orthorhombic La3Sc in Imm2, +2.4% uniaxial strain along [010] by MACE-MPA-0 (machine-learned potential) -> total energy per atom referenced to zero strain 3.230 meV atom⁻¹, σ (uniaxial, tension positive) 1.225 GPa
tetragonal NbMoRu6 in P4/mmm, +2% biaxial strain in the (001) plane by PET-OMat-S (machine-learned potential) -> total energy per atom referenced to zero strain 11.86 meV atom⁻¹, average in-plane stress (σxx + σyy)/2 (tensile > 0) 6.467 GPa
tetragonal silver tetrafluoroaurate in I4/mcm, +2% biaxial strain in the (001) plane, other dimensions held by vdW-DF-cx -> total energy per atom referenced to zero strain 3.369 meV atom⁻¹, average in-plane stress (σxx + σyy)/2 (tensile > 0) 1.771 GPa
monoclinic AlB2N3 in Cm, +2.4% shear strain between [010] and [100] by rev-vdW-DF2 -> total energy per atom referenced to zero strain 0.874 meV atom⁻¹, τ 1.336 GPa
CaCdCl4, sheet, -1.5% uniaxial strain in its plane, at right angles to a shortest lattice vector by DFT (PBE) -> total energy per atom referenced to zero strain 1.058 meV atom⁻¹, uniaxial membrane stress (negative in compression) -0.341 N/m
rhombohedral LiF2H in R-3m, +1% biaxial strain in the (0001) plane by DFT (PBE) -> total energy per atom referenced to zero strain -0.006 meV atom⁻¹, average in-plane stress (σxx + σyy)/2 (tensile > 0) 0.786 GPa
carbon, atomically thin sheet, -1% uniaxial strain in its plane, at right angles to a shortest lattice vector by PW91 (remark: doubtful: the k-mesh, or the interpolation on it, may be too coarse) -> total energy per atom referenced to zero strain 2.032 meV atom⁻¹, uniaxial membrane stress (negative in compression) -2.968 N/m
spinel iron thioindate, +1.2% uniaxial strain along [001] by PET-OMat-S (machine-learned potential) -> total energy per atom referenced to zero strain 0.586 meV atom⁻¹, σ (uniaxial, tension positive) 0.708 GPa
cubic MgCdIn4O8 in F-43m, -2% uniaxial strain along [110] by DFT (PBEsol) -> total energy per atom referenced to zero strain 2.581 meV atom⁻¹, σ (uniaxial, tension positive) -2.924 GPa
ABW-type CsAlSiO4, +2.4% shear strain between [010] and [001] by DFT (PBEsol) -> total energy per atom referenced to zero strain 1.302 meV atom⁻¹, τ 1.070 GPa
orthorhombic Cu2MnSn in Cmcm, -1.5% biaxial strain in the (100) plane by PET-OMat-S (machine-learned potential) -> total energy per atom referenced to zero strain 3.120 meV atom⁻¹, average in-plane stress (σxx + σyy)/2 (tensile > 0) -2.258 GPa
GaAlAsBi in Pmm2, +2% uniaxial strain along [001], other dimensions held by r2SCAN meta-GGA -> total energy per atom referenced to zero strain 2.840 meV atom⁻¹, σ (uniaxial, tension positive) 1.727 GPa
rhombohedral ScYO3 in R3c, -0.75% uniaxial strain along [0001] by r2SCAN meta-GGA -> total energy per atom referenced to zero strain 0.427 meV atom⁻¹, σ (uniaxial, tension positive) -1.140 GPa
cubic PdIn in Pm-3m, -3% uniaxial strain along [110] by MACE-MPA-0 (machine-learned potential) -> total energy per atom referenced to zero strain 3.037 meV atom⁻¹, σ (uniaxial, tension positive) -1.802 GPa
Mg2Zn3O5 in R3m, -3% biaxial strain in the (10-10) plane by MACE-MPA-0 (machine-learned potential) -> total energy per atom referenced to zero strain 13.12 meV atom⁻¹, average in-plane stress (σxx + σyy)/2 (tensile > 0) -5.587 GPa
CaCu5-type LaCo5 in P6/mmm, +2.4% biaxial strain in the (11-20) plane, other dimensions held by DFT (PBEsol) (remark: doubtful) -> total energy per atom referenced to zero strain 14.68 meV atom⁻¹